DFT results

With PBE+D3(BJ), we obtain for trigonal Pt2SnSe6 (P-3m1, No. 164) (under uniaxial strain of +3% in the [0001] direction, other dimensions fixed) a density of states within about 0.2 eV of the Fermi energy of 0.149 states/eV per atom, an E(ε) − E(0) of 2.049 meV atom⁻¹ and a tension-positive uniaxial stress of 0.989 GPa.
Calculations on a two-dimensional (2D) nanosheet of NbSSe (both in-plane lattice constants changed by +1%) with DFT (PBEsol) yield a density of states within about 0.2 eV of the Fermi energy of 0.911 states/eV per atom, an E(ε) − E(0) of 2.411 meV atom⁻¹ and an average in-plane stress σ_2D (+ tensile, − compressive) of 1.327 N/m.
With BLYP, we obtain for Ru (Fm-3m) a density of states within about 0.2 eV of the Fermi energy of 1.226 states/eV per atom, an avg. Fermi velocity v_F of 6.336 10⁵ m/s, a polycrystalline shear modulus in the Voigt-Reuss-Hill approximation of 153.2 GPa, a Hill Young's modulus E_H of 385.0 GPa, a single-crystal elastic constant C11 of 401.9 GPa and a single-crystal elastic constant C12 of 194.7 GPa. Experiment gives Ru (hcp, P63/mmc) a shear modulus of 173 GPa (298 K, annealed) and a Young's modulus of 422 GPa.
Calculations on a two-dimensional (2D) nanosheet of MoTaO4 with DFT (PBEsol) yield a density of states within about 0.2 eV of the Fermi energy of 0.299 states/eV per atom.
With DFT (PBEsol), we obtain for orthorhombic Al2Ga3NSb4 (Imm2, No. 44) a density of states within about 0.2 eV of the Fermi energy of 0.135 states/eV per atom.
With DFT-LDA, we obtain for rhombohedral PtCo3Rh (R3m, No. 160) (+1.6% isotropic strain within the (0001) plane) a density of states within about 0.2 eV of the Fermi energy of 1.391 states/eV per atom, a spin polarisation of the electronic states near the Fermi level of -26.90 % and a maximum spin magnetic moment on a single atom of 1.697 μ_B.
Calculations on B1 zirconium(III) nitride (-1.2% isotropic strain within the (001) plane) with rSCAN yield a density of states within about 0.2 eV of the Fermi energy of 0.316 states/eV per atom, an avg. Fermi velocity v_F of 10.54 10⁵ m/s, an E(ε) − E(0) of 7.197 meV atom⁻¹ and a half-trace of the in-plane stress tensor (compression negative) of -8.067 GPa.
Calculations on TaNbCSi (R3m) with DFT (PBE) yield a density of states within about 0.2 eV of the Fermi energy of 0.683 states/eV per atom.
Calculations on CaGa2 (P63/mmc) (+2% biaxial strain in the (0001) plane, other dimensions held) with revTPSS yield a density of states within about 0.2 eV of the Fermi energy of 0.142 states/eV per atom.
Calculations on linzhiite (iron disilicide) (-0.75% [100] uniaxial strain) with DFT (PBE) yield a density of states within about 0.2 eV of the Fermi energy of 0.373 states/eV per atom, an avg. Fermi velocity v_F of 2.348 10⁵ m/s, an E(ε) − E(0) of 0.693 meV atom⁻¹ and a tension-positive uniaxial stress of -2.248 GPa.
With DFT (PBE), we obtain for trigonal GaIn2NSb2 (P3m1, No. 156) a density of states within about 0.2 eV of the Fermi energy of 0.212 states/eV per atom, a polycrystalline shear modulus in the Voigt-Reuss-Hill approximation of 19.93 GPa, a Hill Young's modulus E_H of 52.49 GPa, a single-crystal elastic constant C11 of 71.30 GPa, a single-crystal elastic constant C12 of 33.97 GPa and a single-crystal elastic constant C13 of 31.78 GPa.
With DFT-LDA, we obtain for tetragonal Bi4GaCdSr2 (I-4m2, No. 119) a density of states within about 0.2 eV of the Fermi energy of 0.290 states/eV per atom.
Calculations on orthorhombic SnPdAg2 (Pmm2, No. 25) with PW91 yield a density of states within about 0.2 eV of the Fermi energy of 0.365 states/eV per atom.
With PBE+D3(BJ), we obtain for monoclinic PtVS4 (P2/m, No. 10) a density of states within about 0.2 eV of the Fermi energy of 0.422 states/eV per atom, a spin polarisation of the electronic states near the Fermi level of 75.39 % and a maximum spin magnetic moment on a single atom of 1.137 μ_B.
Calculations on a two-dimensional (2D) nanosheet of TiTe2 (titanium(IV) telluride) (both in-plane lattice constants changed by +1.2%) with r2SCAN meta-GGA yield a density of states within about 0.2 eV of the Fermi energy of 0.380 states/eV per atom.
Calculations on L10 GaTi with rSCAN yield a density of states within about 0.2 eV of the Fermi energy of 0.630 states/eV per atom and an avg. Fermi velocity v_F of 4.629 10⁵ m/s.
With DFT (PBE), we obtain for orthorhombic ordered NiGe0.5Si0.5 (Pmn21, No. 31) (-1.2% [001] uniaxial strain) a density of states within about 0.2 eV of the Fermi energy of 0.271 states/eV per atom, an E(ε) − E(0) of 0.930 meV atom⁻¹ and a tension-positive uniaxial stress of -1.860 GPa.
With r2SCAN meta-GGA, we obtain for hexagonal ReWSe4 (P-6m2, No. 187) a density of states within about 0.2 eV of the Fermi energy of 0.548 states/eV per atom.
Calculations on PtPd3Ge2Si2 (Pm) (+2.25% shear strain between [010] and [001]) with revTPSS yield a density of states within about 0.2 eV of the Fermi energy of 0.250 states/eV per atom.
Calculations on A15 AlMo3 (Pm-3n, No. 223) (+2.4% isotropic strain within the (001) plane) with DFT (PBE) yield a density of states within about 0.2 eV of the Fermi energy of 0.473 states/eV per atom.
Calculations on α-elemental tin with DFT (PBE) (remark: doubtful) yield a density of states within about 0.2 eV of the Fermi energy of 0.071 states/eV per atom.
Calculations on layered perovskite SRO214 (I4/mmm, No. 139) with revPBE yield a density of states within about 0.2 eV of the Fermi energy of 0.495 states/eV per atom, a spin polarisation of the electronic states near the Fermi level of 10.58 % and a maximum spin magnetic moment on a single atom of 0.243 μ_B.
Calculations on rhombohedral MnFeSSe (R3m, No. 160) (-1.2% isotropic strain within the (10-10) plane) with vdW-DF yield a density of states within about 0.2 eV of the Fermi energy of 0.452 states/eV per atom, an avg. Fermi velocity v_F of 3.042 10⁵ m/s, a spin polarisation of the electronic states near the Fermi level of 53.44 % and a maximum spin magnetic moment on a single atom of 3.630 μ_B.
Calculations on monoclinic SnSi4C2Ge3 (Cm, No. 8) (+2% isotropic strain within the (001) plane) with AM05 yield a density of states within about 0.2 eV of the Fermi energy of 0.057 states/eV per atom.
Calculations on tetragonal ReCr3 (P4/mmm, No. 123) with LDA (VWN) yield a density of states within about 0.2 eV of the Fermi energy of 1.071 states/eV per atom and an avg. Fermi velocity v_F of 3.491 10⁵ m/s.
Calculations on orthorhombic Al4CoIr (Cmmm, No. 65) (+1.5% [100] uniaxial strain) with DFT (PBE) yield a density of states within about 0.2 eV of the Fermi energy of 0.416 states/eV per atom.
Calculations on rhombohedral Ga2Cr3Mo3 (R32, No. 155) (lattice fixed to that of Mo3Cr3Si2) with LDA (VWN) yield a density of states within about 0.2 eV of the Fermi energy of 0.594 states/eV per atom.
Calculations on Sc2FeAlO6 (C2/m) with DFT (PBEsol) yield a density of states within about 0.2 eV of the Fermi energy of 0.267 states/eV per atom and a spin polarisation of the electronic states near the Fermi level of -64.93 %.
With rVV10, we obtain for hexagonal WTaSe4 (P-6m2, No. 187) a density of states within about 0.2 eV of the Fermi energy of 0.450 states/eV per atom.
Calculations on TaNbAsP (Imm2) (+2% biaxial strain in the (001) plane) with DFT (PBEsol) yield a density of states within about 0.2 eV of the Fermi energy of 0.175 states/eV per atom.
Calculations on orthorhombic AlCaAgAs2 (Pmmm, No. 47) with PBE+D4 yield a density of states within about 0.2 eV of the Fermi energy of 0.345 states/eV per atom.
With DFT (PBE), we obtain for SrCaCu2O4 (I4/mmm) (-1% biaxial strain in the (001) plane) a density of states within about 0.2 eV of the Fermi energy of 0.184 states/eV per atom and an E(ε) − E(0) of 3.708 meV atom⁻¹.